Calculated properties

## AlCl3(ads) on Rh(211)
detailed balance with unit sticking on RPBE//rev-vdW-DF2 results
remark: the same calculation in rev-vdW-DF2 missed its lab check on binding energies; some starts fell apart, so it may be short-lived
log10(k_des/s⁻¹) at 200 °C: -0.2
log10(k_des/s⁻¹) at 300 °C: 2.7
log10(k_des/s⁻¹) at 400 °C: 4.7

## cyclo[CH2CH2CH2CHCH] adsorbed on Al-terminated Al3Ti(110)
detailed balance with unit sticking on rev-vdW-DF2 results
remark: this method missed its lab check on binding energies
log10(k_des/s⁻¹) at 200 °C: 11.0
log10(k_des/s⁻¹) at 300 °C: 11.8
log10(k_des/s⁻¹) at 400 °C: 12.3

## C2H2(ads) on W(110)
detailed balance with unit sticking on r2SCAN+rVV10//rev-vdW-DF2 results
remark: the same calculation in rev-vdW-DF2 missed its lab check on binding energies
log10(k_des/s⁻¹) at 200 °C: -35.8
log10(k_des/s⁻¹) at 300 °C: -26.5
log10(k_des/s⁻¹) at 400 °C: -20.1

## Rh(acac)3 adsorbed on Si-terminated MnP-type RhSi(011) (axes b < a < c), acac: acetylacetonate
detailed balance with unit sticking on r2SCAN+rVV10//rev-vdW-DF2 results
remark: the same calculation in rev-vdW-DF2 missed its lab check on binding energies
log10(k_des/s⁻¹) at 200 °C: -1.0
log10(k_des/s⁻¹) at 300 °C: 2.8
log10(k_des/s⁻¹) at 400 °C: 5.5

## atomic Cl adsorbed on Ni-terminated δ-Ni2Si(100) (axes b < a < c)
detailed balance with unit sticking on r2SCAN+rVV10//rev-vdW-DF2 results
remark: the same calculation in rev-vdW-DF2 missed its lab check on binding energies
log10(k_des/s⁻¹) at 200 °C: -24.5
log10(k_des/s⁻¹) at 300 °C: -17.7
log10(k_des/s⁻¹) at 400 °C: -13.0

## SiCl4 on the Si/Ti-terminated C54 TiSi2(131) surface (a < b < c setting)
detailed balance with unit sticking on optB88-vdW//rev-vdW-DF2 results
remark: the same calculation in rev-vdW-DF2 missed its lab check on binding energies
log10(k_des/s⁻¹) at 200 °C: 6.9
log10(k_des/s⁻¹) at 300 °C: 8.4
log10(k_des/s⁻¹) at 400 °C: 9.4

## CH3CH(CH3)CH3 on Al/Ir-terminated IrAl(110)
detailed balance with unit sticking on rev-vdW-DF2 results
remark: this method missed its lab check on binding energies
log10(k_des/s⁻¹) at 200 °C: 10.6
log10(k_des/s⁻¹) at 300 °C: 11.4
log10(k_des/s⁻¹) at 400 °C: 11.9

## cyclo[C(CH3)CH2CH2CH2CH] adsorbed on Si-terminated ZrSi2(021) (axes c < a < b)
detailed balance with unit sticking on r2SCAN+rVV10//rev-vdW-DF2 results
remark: the same calculation in rev-vdW-DF2 missed its lab check on binding energies
log10(k_des/s⁻¹) at 200 °C: 5.4
log10(k_des/s⁻¹) at 300 °C: 7.6
log10(k_des/s⁻¹) at 400 °C: 9.1

## CpH adsorbed on Mo/Si-terminated tetragonal MoSi2(110)
detailed balance with unit sticking on rev-vdW-DF2 results
remark: this method missed its lab check on binding energies
log10(k_des/s⁻¹) at 200 °C: 0.1
log10(k_des/s⁻¹) at 300 °C: 3.3
log10(k_des/s⁻¹) at 400 °C: 5.5

## O2 adsorbed on Al-terminated RuAl(100)
detailed balance with unit sticking on RPBE//rev-vdW-DF2 results
remark: the same calculation in rev-vdW-DF2 missed its lab check on binding energies
log10(k_des/s⁻¹) at 200 °C: -14.2
log10(k_des/s⁻¹) at 300 °C: -8.9
log10(k_des/s⁻¹) at 400 °C: -5.3

## Al(Me-amd)Cl2 adsorbed on Al/Sc-terminated Al3Sc(111), Me-amd: N,N'-dimethylacetamidinate
detailed balance with unit sticking on rev-vdW-DF2 results
remark: this method missed its lab check on binding energies; a pose with a barely broken bond is lower; some starts fell apart, so it may be short-lived
log10(k_des/s⁻¹) at 200 °C: 4.2
log10(k_des/s⁻¹) at 300 °C: 6.8
log10(k_des/s⁻¹) at 400 °C: 8.6

## NO adsorbed on the (010) surface of NiSi with mixed Ni/Si termination (lattice parameters b < a < c)
detailed balance with unit sticking on r2SCAN+rVV10//rev-vdW-DF2 results
remark: the same calculation in rev-vdW-DF2 missed its lab check on binding energies
log10(k_des/s⁻¹) at 200 °C: -11.7
log10(k_des/s⁻¹) at 300 °C: -6.7
log10(k_des/s⁻¹) at 400 °C: -3.2

## AlHCl2 adsorbed on Cu(111)
detailed balance with unit sticking on RPBE//rev-vdW-DF2 results
remark: the same calculation in rev-vdW-DF2 missed its lab check on binding energies
log10(k_des/s⁻¹) at 200 °C: 10.4
log10(k_des/s⁻¹) at 300 °C: 11.4
log10(k_des/s⁻¹) at 400 °C: 12.1

## C2H4 on Si/Ti-terminated Ti5Si3(0001)
detailed balance with unit sticking on optB88-vdW//rev-vdW-DF2 results
remark: the same calculation in rev-vdW-DF2 missed its lab check on binding energies; the program warned about an electronic state
log10(k_des/s⁻¹) at 200 °C: -2.7
log10(k_des/s⁻¹) at 300 °C: 0.7
log10(k_des/s⁻¹) at 400 °C: 3.1

## adsorbed SiI3OC(CH3)(CHC(CH3)(O)) on PtSi(011) (Si termination, lattice parameters b < a < c)
detailed balance with unit sticking on rev-vdW-DF2 results
remark: this method missed its lab check on binding energies; a lower, chelated state may have been missed
log10(k_des/s⁻¹) at 200 °C: -8.8
log10(k_des/s⁻¹) at 300 °C: -3.8
log10(k_des/s⁻¹) at 400 °C: -0.3

## cyclo[CH(CH2CH3)CH2CH2CH2CH2] adsorbed on Ru(0001)
detailed balance with unit sticking on r2SCAN+rVV10//rev-vdW-DF2 results
remark: the same calculation in rev-vdW-DF2 missed its lab check on binding energies
log10(k_des/s⁻¹) at 200 °C: 5.4
log10(k_des/s⁻¹) at 300 °C: 7.4
log10(k_des/s⁻¹) at 400 °C: 8.7